single Pb adatom on the Ru(0001) surface by RPBE (remark: the same calculation in r2SCAN+rVV10 missed its lab check on barriers) -> E_d (hopping, easiest direction) 0.034 eV
MgO (Fm-3m), Li on Mg's site next to interstitial H, charge 0, Cs symmetry, atom: the defect's H, with 1 O, 1 Li and 1 Mg as neighbours by r2SCAN -> on-site force constant along the stiffest axis (all other atoms fixed) 42.8 eV/Å², middle eigenvalue of the on-site force-constant matrix with all other atoms held fixed 5.07 eV/Å², self-force constant along the softest principal axis with the rest of the lattice frozen 1.04 eV/Å², harmonic ZPE(H) − ZPE(D) 89 meV
hydroxylated rutile SnO₂(110) with terminal OH at 4.7 nm⁻² and bridging OH at 4.7 nm⁻², reaction O-SnBr3* + H2O → O-SnBr2(OH)* + HBr (co-reactant's ligand exchange; following O-H* + SnBr4 → O-SnBr3* + HBr; the grafted Sn is bonded to one O and one OH of the surface), 1.29 nm² slab cell by transition-state theory on rev-vdW-DF2//r2SCAN+rVV10 (remark: r2SCAN+rVV10 missed its lab check on barriers; sensitive to the slab's thickness; the products lie above the transition state) -> log10 of the number of barrier crossings per second per free site from the gas at 1 Torr, 100 °C -1.3, log10 of the number of barrier crossings per second per free site from the gas at 1 Torr, 200 °C -0.7, log10 of the number of barrier crossings per second per free site from the gas at 1 Torr, 300 °C -0.3, log10 of the number of barrier crossings per second per free site from the gas at 1 Torr, 400 °C 0.0, base-10 logarithm of the rate constant (s⁻¹) at 100 °C, with the adsorbed state as the initial state 1.7, base-10 logarithm of the rate constant (s⁻¹) at 200 °C, with the adsorbed state as the initial state 3.9
hydroxylated monoclinic ZrO₂ (001) surface with 7.5 bridging OH/nm², after uptake of 5.6 HCl/nm², removal of one surface atom as ZrCl4(g), lateral cell area of 1.07 nm² by r2SCAN+rVV10 (remark: not checked against measurements; a rebuilt layer, which a real surface needn't reach; an upper bound) -> removal energy of the most easily removed site found, with surface species providing any ligands 5.41 eV
indium gallium oxide (amorphous, 2 In per 1 Ga), H atom (of a hydroxyl; nearest O at 0.994 and 1.72 Å; its O has Ga at 1.87 Å (which has 5 O), In at 2.16 Å (6 O)) at interstitial H (charge -1; as a hydroxyl; nearest metals Ga at 2.4 Å, In at 2.6 Å, Ga at 2.8 Å, In at 3.0 Å and In at 3.1 Å) by HSE06 on r2SCAN geometries (remark: such values missed their lab check, which had only other elements; a learned potential made the glass; metals trap two of the electrons, and in HSE06 such forms are almost never as stable as charge +1) -> C_Q(²H) 0.206 MHz, asymmetry parameter of the nuclear quadrupole interaction 0.07
β-silicon nitride (P6₃/m), complex formed by Si on the N site and Si-site Ti, charge +2, spin 3/2, on the N site with 3 Si at a mean 1.74 Å, about Cs symmetry, nucleus: Ti with 5 N at 2.34 to 2.75 Å and 3 Si at 2.56 to 2.66 Å, part of the defect and with the most spin by PBEsol on HSE06 geometries (remark: transition-metal guests' couplings missed their lab check; the ground state is unsure; much of the isotropic part may be the PAW potential's error; the orbital term is left out, and may be large) -> isotropic hyperfine parameter a for ⁴⁷Ti 11.3 MHz
O₃* → O₂* + O* on Ir(111) with 2.5 Me-amd per nm², 1.61 nm² cell, Me-amd: N,N'-dimethylacetamidinate by harmonic transition-state theory on r2SCAN+rVV10//rev-vdW-DF2 (remark: the same calculation in rev-vdW-DF2 missed its lab check on clean surfaces' barriers; an adsorbed state may be short-lived; no saddle was found on the path; may be too fast, as any rise to the separated fragments isn't counted) -> log10 of the reverse rate coefficient in s⁻¹ per surface site at 300 °C, for unit coverages of the reacting species -6.1
hydroxylated anatase TiO₂ (001) facet with 4.7 singly coordinated OH groups per nm², surface Ti atom (bonded to 5 O, and to O of the adsorbate; 1.5 Å below the adsorbate-free surface's top heavy atom) beside the adsorbed product of the step O-Ti(OEt)3* + H2O → O-Ti(OH)(OEt)2* + EtOH (earlier: Ti(OEt)4 monomer binds at O-H and loses OEt as EtOH), at a coverage of 0.78/nm² by PBEsol ΔSCF on r2SCAN+rVV10 geometries (remark: its lab check passed, but had no case like this; the real surface's full reconstruction is left out; its calibration, in a metal, may not carry over; the product may have lower forms; less sure for a transition metal in a compound) -> Ti 2p3/2 core-level binding energy (CLBE, from the surface's pre-adsorption vacuum level, aligned to one measured peak) 462.90 eV
interstitial oxygen near the interface between amorphous Al₂O₃ and the underlying amorphous InGaZnO₄, 0.9 Å inside a-Al₂O₃ from interface 2, coordinated by 2 O (q = +2) or 3 Al (q = -2) by HSE06 (remark: one site in one model; a metastable level; this method missed its lab check; includes rebonding) -> ε_vert(-2→-1) − E_VBM(a-InGaZnO₄) 0.43 eV, structural relaxation energy after vertical charging, q = -2 to q = -1 1.39 eV, mass-weighted displacement ΔQ between charge states -1 and -2 7.8 amu^½ Å
antiferrodistortive STO, Ti-site Os, μ_tot(q = +1) = 3 μB, μ_tot(q = 0) = 2 μB by r2SCAN + one-dimensional multiphonon theory with HSE06 coupling (remark: depends on the cell's size; may include a distortion of the host itself; such values missed their lab check badly, and real capture can be far faster) -> electron capture cross section by direct multiphonon emission at 300 K for the defect in charge state +1 1.5e-14 cm²
zinc(II) oxide (ZnO) (P6₃mc), mode I cleavage on (0001), w-structure, fracture between planes separated by 1.98 Å, exposing Zn on one side and O on the opposite side by r2SCAN -> bonds cut per unit area of the cleavage plane 11.0 per nm², longitudinal modulus along the plane normal 220 GPa
amorphous In-Zn oxide (In:Zn = 1:2), O atom (bonded to 1 In and 3 Zn; 3.22 Å from the defect) at an O vacancy holding two H (charge +2; as one H on metal and a hydroxyl; the missing O was bonded to 1 In and 3 Zn; nearest metals Zn at 1.7 Å, In at 1.9 Å, Zn at 2.2 Å, Zn at 2.7 Å and In at 3.3 Å) by LAK on r2SCAN geometries (remark: such values missed their lab check; a learned potential made the glass) -> C_Q (e²qQ/h) of ¹⁷O 2.11 MHz
3C-silicon carbide, Si-site Cu, 3C host, spin-1 defect in charge state -1, symmetry close to C_3v by HSE06 -> total net spin on carbon atoms 1.29 electrons, total net spin on copper atoms 0.59 electrons, total net spin on silicon atoms 0.11 electrons
Al-terminated θ-CuAl₂(001)/O-terminated α-quartz SiO₂(0001) coincidence interface with Co on the Al site, substituting for Al 1.8 Å from the interface plane, one solute atom per 1.08 nm², matched at 3:5 surface cells, rotated by 15°, SiO₂ strained by 3.5% and -0.4% by r2SCAN (remark: not checked against measurements; an idealized interface, with no sites tried inside the SiO2; the partner has distorted; may depend strongly on the coverage; the solute relaxes over 1 Å off that site) -> ΔE_seg from a substitutional site in bulk CuAl₂ (negative = attractive) -1.04 eV
hydroxylated monoclinic HfO2(-111), with 2.3 terminal OH and 2.3 bridging OH per nm², band of the bend of OH bonded to two Hf (the higher in wavenumber of 2 such; 2 modes per cell) at the reacting site before the step O-H* + SiH3(NSi2H6) → O-SiH3* + disilazane, 1.3 nm² cell by r2SCAN+rVV10 (remark: not checked against measurements) -> infrared intensity I_⊥ (per cell, field perpendicular to the surface plane) 2.0 km/mol
α-cristobalite SiO2(101) with 4.9 F per nm², etch step (*O)SiF3 + HF(g) + NH3(g) → *OH + NH3(g) + SiF4(g) (HF breaking the last Si-O back bond, with NH3 as the proton's relay; once the site has reacted with 2 HF), 1.63 nm² cell by rev-vdW-DF2//r2SCAN+rVV10 (remark: not checked against measurements) -> reaction energy from separated reactants to separated products -0.19 eV, ΔE_rxn from isolated reactants to adsorbed products (before desorption) -1.30 eV, desorption energy E_des of both gas-phase products 1.11 eV